Calculated properties

Compound	Case	Method	Remark	Result
an O vacancy near the interface of amorphous Al2O3 on amorphous InGa3Zn2O8	2.6 Å into the amorphous InGa3Zn2O8 from interface 1, at a site bonded to 1 Ga + 2 Zn	TASK	one site in one model; one charge is only metastable; the glass itself may hold the carrier; includes a wider rearrangement of the stack; not converged with the cell's size; a lower structure may be missing; the same calculation in HSE06 missed its lab check	(+2/+1) charge transition level above the a-InGa<sub>3</sub>Zn<sub>2</sub>O<sub>8</sub> VBM 2.93 eV
oxygen vacancy (V_O) close to the interface between amorphous HfO<sub>2</sub> and amorphous InGa<sub>3</sub>Zn<sub>2</sub>O<sub>8</sub>	interface 1, depth 2.5 Å into a-InGa<sub>3</sub>Zn<sub>2</sub>O<sub>8</sub>, CN(Ga) = 2, CN(In) = 1	HSE	one site in one model; a metastable level; the glass itself may hold the carrier; not converged with the cell's size; this method missed its lab check	(+1/0) charge transition level above the a-InGa<sub>3</sub>Zn<sub>2</sub>O<sub>8</sub> VBM 2.32 eV; depth of the (+1/0) defect level below the conduction band edge of amorphous InGa<sub>3</sub>Zn<sub>2</sub>O<sub>8</sub> 0.54 eV; (+1/0) charge transition level above the a-HfO<sub>2</sub> VBM 1.84 eV; depth of the (+1/0) defect level below the conduction band edge of amorphous HfO<sub>2</sub> 3.72 eV